Simulation summary

At the DFT-PBEsol level, HfTi₅Ga₆ (space group Immm, #71) shows a D(E) averaged from about 0.4 eV below to about 0.4 eV above EF of 0.725 states/eV per atom.
At the DFT-HSE06 level, a (11-20) film of RuB (about 7 Å thick, with Fe for the outermost Ru) shows a work function of 3.75 eV.
According to vdW-DF-C09, a (100) film of Pt2Pd2Sn (about 9 Å thick ({100} on the underlying tetragonal axes), with Ni for the outermost Pd) has a magnetization M of 0.09 μ_B/atom.
At the DFT-PBEsol level, TiFeCoGa (space group F-43m, #216) shows an E_form of -0.54 eV per atom.
At the rVV10 level, substitutional As on the Te site (site 1 of 4) in TaMoSe₂Te₂ (space group P3m1, #156) (site fraction 1/12) (remark: doubtful) shows a net μ_spin per cell of 0.846 Bohr magnetons and a highest spin moment of any atom of 0.158 Bohr magnetons.
According to DFT-PBEsol, substitutional Nb on the Ta site (10-fold site) in Ta₂Ni₃ (space group P4/nmm, #129) (site fraction 1/16) has a substitution energy of 0.25 eV.
At the DFT-PBEsol level, a neutral Fe vacancy (next to 3 Fe, 1 Mn and 8 Ni) in MnFe₃Ni₄ (space group P2/m, #10) (32 atoms per supercell) (remark: doubtful) shows a D(E) averaged from about 0.4 eV below to about 0.4 eV above EF of 0.998 states/eV per atom, a near-EF spin polarization of -13.85 %, a net μ_spin per cell of 42.67 Bohr magnetons and a highest spin moment of any atom of 3.110 Bohr magnetons.
At the HISS level, Zn3Al3Ga2 (space group R-3m) (remark: doubtful: it relaxed to a cell whose proportions differ from the given one's by over 8%) shows a D(E) averaged from about 0.4 eV below to about 0.4 eV above EF of 0.267 states/eV per atom, a Hill shear modulus of 44.18 GPa, a polycrystalline Young's modulus (Hill) of 111.4 GPa, an elastic stiffness constant C11 of 137.8 GPa, an elastic stiffness constant C12 of 53.62 GPa and an elastic stiffness constant C13 of 49.18 GPa.
At the DFT-HSE06 level, the HfAgZn(100) surface (space group I4mm, #107) (thickness t = 7.6 Å) shows a D(E) averaged from about 0.2 eV below to about 0.2 eV above EF of 0.461 states/eV per atom.
According to MS1, the K₂SCl₄Br₂(101) surface (space group I4/m, #87) (thickness t = 17.0 Å) has an ionization energy of 6.21 eV.
According to DFT-r2SCAN, the (101) surface of Y5Au4Al (space group P4/mmm) (13.9 Å film) has a mean nearest-neighbour distance of 2.998 Å, a z_max − z_min of the slab's atomic positions of 13.06 Å and a shortest interatomic distance of 2.881 Å.
At the PET-OMAD-S (machine-learned potential) level, the Au₂Al(001) surface (space group I4₁/amd, #141) (thickness t = 5.7 Å) shows a surface energy σ of 0.74 J m⁻².
At the DFT-PBEsol level, Pt₅Pd₃ (space group P4/mmm, #123) shows a bulk modulus B0 of 258 GPa.
At the DFT-HSE06 level, Ba₂Sn₂Sb₃ (space group P-1, #2) shows a D(E) averaged from about 0.4 eV below to about 0.4 eV above EF of 0.277 states/eV per atom.
According to DFT (LDA), the Rh₄PtGa₅(110) surface (space group P4/mmm, #123) (thickness t = 6.2 Å) has a work function of 4.90 eV.
According to DFT-HSE06, the CsKSiH₆(110) surface (space group F-43m, #216) (thickness t = 11.4 Å) has a computed energy band gap of 3.17 eV.
At the rigid-ion Morse (force field) level, TiSiO4 (space group P-421m) (remark: without LO-TO splitting) shows a highest-frequency Γ mode without LO–TO splitting of 962 cm⁻¹.
At the DFT-r2SCAN level, Ti4CoIr3Ge4 (space group Pm) shows a D(E) averaged from about 0.4 eV below to about 0.4 eV above EF of 0.665 states/eV per atom and an enthalpy of mixing ΔH_mix from the Pnma end members TiIrGe and TiCoGe of 4.728 meV per atom.
According to DFT-r2SCAN, the CsTl₂NbTe₄(001) surface (space group I-42m, #121) (thickness t = 9.0 Å) has a surface energy σ of 0.11 J m⁻².
According to LAK, substitutional S on the N site (site 2 of 6) in In₂AlN₃ (space group P3m1, #156) (site fraction 1/18) (remark: doubtful: it includes the strain energy of another functional's geometry) has a substitution energy of 0.79 eV.
According to DFT-r2SCAN, the neutral B interstitial in BaCa₃Pd (space group Pm-3m, #221) (40-atom supercell, elemental reference states) has a formation energy of 1.45 eV.
According to r2SCAN+SOC, substitutional Pt on the Pd site in PdAu₃Ag₅Sn₃ (space group P3m1, #156) (site fraction 1/4) (remark: doubtful: it includes the strain energy of another functional's geometry) has a substitution energy of 0.23 eV.
At the AM05 level, MgNi₄P₂ (space group P4₂/mnm, #136) shows a D(E) averaged from about 0.4 eV below to about 0.4 eV above EF of 0.527 states/eV per atom.
At the DFT-r2SCAN level, the ScAg₂Zn(110) surface (space group P4mm, #99) (thickness t = 7.0 Å) shows a mean nearest-neighbour distance of 2.763 Å, a z_max − z_min of the slab's atomic positions of 4.891 Å and a shortest interatomic distance of 2.669 Å.